La3Rh2Ge3 (space group Cmcm) by DFT-r2SCAN → CIELAB lightness 75, a* coordinate in CIELAB color space 0.00, b* coordinate in CIELAB colour space 1, CIELAB chroma C* 1
Ba2AuGa2 (space group C2/c, #15) by DFT-r2SCAN → CIELAB lightness 75, a* coordinate in CIELAB color space 2, b* coordinate in CIELAB colour space 1, CIELAB chroma C* 2
BaPd2Sn (space group Pmmn, #59) by DFT-r2SCAN → CIELAB lightness 78, a* coordinate in CIELAB color space 1, b* coordinate in CIELAB colour space 17, CIELAB chroma C* 17
Ag2SnSe2 (space group C2/c, #15) by r2SCAN+rVV10 → CIELAB lightness 78, a* coordinate in CIELAB color space -1, b* coordinate in CIELAB colour space 6, CIELAB chroma C* 6
Hf2TiNi2 (space group Immm) by DFT-r2SCAN → CIELAB lightness 81, a* coordinate in CIELAB color space 2, b* coordinate in CIELAB colour space 5, CIELAB chroma C* 6
Sc2CrAlC (space group P4/mmm, #123) by DFT-r2SCAN → CIELAB lightness 73, a* coordinate in CIELAB color space 5, b* coordinate in CIELAB colour space 1, CIELAB chroma C* 5
Ca3ZnAl3Ge2 (space group P-62m) by DFT-r2SCAN → CIELAB lightness 81, a* coordinate in CIELAB color space 1, b* coordinate in CIELAB colour space 1, CIELAB chroma C* 1
SrHfTaIr2 (space group I-4m2, #119) by DFT-r2SCAN → CIELAB lightness 70, a* coordinate in CIELAB color space 3, b* coordinate in CIELAB colour space 2, CIELAB chroma C* 4
CaAg8Ga4 (space group I4/mmm, #139) by DFT-r2SCAN → CIELAB lightness 89, a* coordinate in CIELAB color space -1, b* coordinate in CIELAB colour space 3, CIELAB chroma C* 3
Y2Ir2Si (space group C2/c) by DFT-r2SCAN → CIELAB lightness 72, a* coordinate in CIELAB color space 6, b* coordinate in CIELAB colour space 1, CIELAB chroma C* 6
HfTa4W (space group C2/m) by DFT-r2SCAN → CIELAB lightness 75, a* coordinate in CIELAB color space 5, b* coordinate in CIELAB colour space 4, CIELAB chroma C* 7
BaAgSb2 (space group P4/nmm, #129) by r2SCAN+rVV10 → CIELAB lightness 61, a* coordinate in CIELAB color space 22, b* coordinate in CIELAB colour space 0.00, CIELAB chroma C* 22